* Ce4N2S3 (C2/m): HSE calculated E_g (direct) 1.07 eV
* CsCdScO3 (Cmcm): HSE calculated E_g (direct) 4.11 eV, calculated SOC-corrected band gap 3.99 eV
* Mg2MnWO6 (P21/c): HSE calculated E_g (direct) 2.93 eV, calculated SOC-corrected band gap 2.68 eV
* Cs3As2Cl9 (P-3m1): HSE calculated E_g (direct) 3.20 eV, calculated SOC-corrected band gap 3.18 eV
* BaIrF6 (R-3): HSE calculated E_g (direct) 2.24 eV
* Y4Ni3MnO12 (P-1): HSE calculated E_g (direct) 1.53 eV
* RbK2AsO4 (I-42m): HSE calculated E_g (direct) 5.26 eV, calculated SOC-corrected band gap 5.16 eV
* LiTl(SeO4)2 (C2/m): HSE calculated E_g (direct) 3.24 eV, calculated SOC-corrected band gap 3.18 eV, calculated smallest direct gap including spin–orbit coupling (SOC) 3.25 eV
* KMn6(P3O10)(P2O7)2 (P21/m): r2SCAN+U calculated E_g (direct) 4.34 eV
* Na3LaNp2Se6 (C2/m): HSE calculated E_g (direct) 1.93 eV
* LiNiPdF6 (P42nm): HSE calculated E_g (direct) 2.63 eV
* Ba2CdTe3 (Pnma): HSE calculated E_g (direct) 2.16 eV, calculated SOC-corrected band gap 1.90 eV, calculated smallest direct gap including spin–orbit coupling (SOC) 1.90 eV